DFT results

When GaAl5N6 in No. 12 is calculated with PET-OMAD-S (machine-learned potential), the G_H is 197.3 GPa, the modulus of elasticity (Hill average) is 471.2 GPa, the maximum zone-centre phonon frequency ω_max of the modelled cell is 785.8 cm-1, the ν_VRH is 0.194, the polycrystalline P-wave velocity is 10.50 km/s and the isotropic aggregate V_S is 6.474 km/s.
When HgCd4SSe4 in No. 160 is calculated with Stillinger-Weber (force field), the G_H is 29.90 GPa, the modulus of elasticity (Hill average) is 75.85 GPa, the C11 is 97.53 GPa, the C12 is 34.64 GPa, the C13 is 31.61 GPa and the C33 is 100.9 GPa.